DFT results

## β-Si3N4(0001) with 6.0 NH2 and 6.0 NH per nm² after 6.0 NH2 per nm² were exchanged for Cl, one impact of a neutral 50 eV Ar atom, incident along the normal, aimed at a point 0.1 Å from the highest Si atom, on a line that passes 1.00 Å from Cl 1.7 Å above the top and 0.10 Å from Si 0.1 Å below the top, slab at 0 K, at the moment of the greatest force on the projectile
PBEsol on r2SCAN geometries results
remark: not checked against measurements; one trajectory, not a mean
potential energy relative to the slab at rest and the projectile at infinity: 15.25 eV